stepped (0001) surface of 4H-SiC (bilayer step height), all other surface sites capped by H, reaction N2(g) → N2* (addition to dangling bonds; one N atom bonds to each site) at two neighbouring atoms of a step's edge (bare C and bare C), periodic surface cell, 2.62 nm² by RPBE//r2SCAN+rVV10 (remark: not checked against measurements) => adsorption energy before reaction, E(adsorbed) − E(separated) 0.06 eV, reaction energy ΔE, separated reactants → product 1.00 eV
gaseous GeF2Cl, name: chlorodifluorogermyl radical by ωB97X-D3(BJ) => charge on the Ge atom from Hirshfeld population analysis (HPA) 0.54 e, Hirshfeld atomic charge of each F -0.22 e, charge on the Cl atom from Hirshfeld population analysis (HPA) -0.10 e, Hirshfeld spin population on the Ge atom 0.65, Hirshfeld ρs per F atom 0.09, Hirshfeld spin population on the Cl atom 0.17
short-circuited Al(111)/wurtzite Al0.67Sc0.33N(0001)/Al(111) capacitor, monodomain ferroelectric 12 cation layers thick, fcc Al strained to be commensurate with it, less abundant cation ordered into zigzag chains, sharp interfaces by r2SCAN+rVV10 (remark: this method missed its lab check; an electrode reconstructed; includes any change in the interface's bonding) => ΔΦB for electrons (P away from electrode − P toward electrode) -0.21 eV, ΔφBn on switching P from pointing toward the electrode to pointing away from it, scaled to the thick-film limit -0.21 eV, effective interfacial screening length -0.009 Å
reaction SiHF2(a) → SiF2(a) + H(a) on IrSi(011), Si termination, b < a < c axis convention by harmonic transition-state theory on r2SCAN+rVV10//rev-vdW-DF2 (remark: the same calculation in rev-vdW-DF2 missed its lab check on barriers; the barrier may be far too high, as the path may not begin at the reactant's lowest pose) => log10(k1/s⁻¹), forward step, T = 200 °C 7.7, log10(k1/s⁻¹), forward step, T = 300 °C 8.5, log10(k1/s⁻¹), forward step, T = 400 °C 9.1, log10 kb (s⁻¹ per site, unit coverages) at 300 °C 5.0
ditantalum nitride [No. 164], random distribution of Al on the Ta sublattice, 18% of Ta sites, equivalent to 12.1 per 100 total lattice sites, no thermal vibrations, isotropic average by PBEsol + Kubo-Greenwood (remark: not checked against measurements) => residual (zero-temperature) resistivity 99.3 μΩ cm, specific residual resistivity of the defects ρ0/c 8.2 μΩ cm per % of sites
cation–anion codoped Pca2₁ ZrO2 (Nb on 12.5% of cation sites, N on 6.25% of anion sites), relaxed lattice parameters and positions (zero stress), one Zr28Nb4O60N4 SQS, no configurational averaging by r2SCAN+rVV10 => ρ 6.086 g/cc, effective polar-mode frequency 305 cm^-1
the aqueous reaction H2O2 + Sn(OH)3(NHSn(OH)3) → Sn(OH)3(OOH) + Sn(OH)3(NH2), undissociated molecules at 1 mol/L in pure water, no explicit solvent by r2SCAN-D4/SMD//B3LYP-D4 (remark: checked against only a few measurements) => ΔG of reaction (25 °C) -7.1 kJ/mol
gas-phase ion-pair formation e⁻ + SiH3(iBu) → SiH3⁻ + iBu⁺ (rearranged) + e⁻ by ωB97M-V//ωB97X-D3(BJ) (remark: not checked against measurements) => thermodynamic threshold energy at 0 K 8.57 eV
surface decomposition of SiH2I2* to SiHI2* + H* on the Si termination of CoSi2(111) by rev-vdW-DF2 (remark: the saddle is mainly another motion than the bond's breaking) => d(Si–H) at the transition state for the bond being cleaved 1.52 Å, ν_imag of the transition state (magnitude, slab frozen) 18 cm^-1, net atomic Bader charges summed over the adsorbate in the transition state -0.03 e, ZPE correction to Ea,fwd -0.03 eV
reaction Ru(PhEt)(chd)* → Ru(chd)* + PhEt* on Ru(0001) precovered with 7.5 NH per nm², 1.59 nm² cell, PhEt: ethylbenzene, chd: 1,3-cyclohexadiene by r2SCAN+rVV10//rev-vdW-DF2 (remark: the same calculation in rev-vdW-DF2 missed its lab check on clean surfaces' barriers; the clean surface's value is doubtful; DFT didn't follow the whole path; it binds differently on the clean surface) => transition-state energy relative to that on the clean surface, both referenced to the gas phase 1.14 eV
(001) silicon with ZrO2 over an interlayer of SiO2, Zr atom (bonded to 6 O at 1.98 to 2.38 Å; 3.7 Å into the amorphous ZrO2 from the SiO2/ZrO2 interface nearest the channel's lower face) in a stack by r2SCAN ΔSCF on HSE06 geometries (remark: atoms' shifts narrowly missed their lab check; one small model of the interface; a final state kept from drawing electrons into an empty level) => core-level shift (CLS) of Zr 3d from its mean binding energy at interior sites of the amorphous ZrO2 -0.22 eV
antipolar o-ZrO2 (Pbca) with Si substituted at 6.25% of the cation sites, in-plane lattice fixed to the polar phase's (001) plane at 0% biaxial strain, most stable orientation of this phase, one Zr30Si2O64 special quasirandom structure by GGA-PBEsol (remark: not checked against measurements) => energy difference with respect to the film in the monoclinic phase 53.1 meV per formula unit
clean monoclinic HfO2(-111) slab, surface Hf atom (bonded to 6 O, and to C of the adsorbate; 0.9 Å below the adsorbate-free surface's top heavy atom) beside intact adsorbed AlMe2Cl, surface concentration Γ = 0.76 nm⁻² by PBEsol ΔSCF on r2SCAN+rVV10 geometries (remark: its lab check passed, but had no case like this; less sure for a transition metal in a compound) => Hf 4f7/2 binding energy shift relative to the substrate peak 0.16 eV
gaseous tetrakis(diethylamido)zirconium (Zr(NEt2)4), C atom (bonded to 3 H and C; one of 8 alike), isolated molecule by PBEsol ΔSCF on r2SCAN+rVV10 geometries (remark: its lab check passed, but lacked some of these elements) => C 1s BE (vs. E_vac, one-point calibration to experiment) 289.98 eV, ΔEB(C 1s) relative to C bound to 4 H in CH4(g) -0.86 eV
amorphous In-Ga-Zn oxide (In:Ga:Zn = 5:1:3), 13 non-hydroxyl O atoms (those within 4 Å of the defect) at interstitial H (charge -1; as a hydroxyl; nearest metals Ga at 2.4 Å, Ga at 2.5 Å, In at 2.6 Å, Zn at 3.0 Å and In at 3.1 Å) by r²SCAN (remark: not checked against measurements; a learned potential made the glass; it may ionize in a larger cell; metals trap two of the electrons, and in HSE06 such forms are almost never as stable as charge +1; includes a lasting rearrangement of the glass; without the cell's charged background, about 0.2 eV higher per unit of positive charge) => mean O 1s ΔBE (initial state, same atoms, defective minus defect-free) 0.09 eV
the reaction AlH2(N(CH3)3)* → AlH(N(CH3)3)* + H* on Ir(111) by harmonic transition-state theory on optB88-vdW//rev-vdW-DF2 (remark: the same calculation in rev-vdW-DF2 missed its lab check on barriers; a bond is so stretched that an adsorbate may be little more than its pieces) => log10 kb (s⁻¹ per site, unit coverages) at 300 °C 11.8